DFT results

| formula | theory | remark | result |
|---|---|---|---|
| amorphous 49.1HfO2·13.2Al2O3·12.6La2O3·25.2TiO2 | r²SCAN+rVV10 | a learned potential made the glass | mean Z*_Al 3.00 e; mean Z*_Hf 4.89 e; mean Z*_La 4.25 e; mean Z*_O -2.39 e; mean Z*_Ti 4.53 e |
| amorphous In5Ge9Sb23Se63 | r²SCAN+rVV10 | a learned potential made the glass | harmonic c_V at 100 K 0.203 kJ/(kg K); harmonic c_V at 150 K 0.237 kJ/(kg K); harmonic c_V at 200 K 0.252 kJ/(kg K); harmonic c_V at 250 K 0.261 kJ/(kg K); harmonic c_V at 300 K 0.265 kJ/(kg K); harmonic c_V at 400 K 0.270 kJ/(kg K) |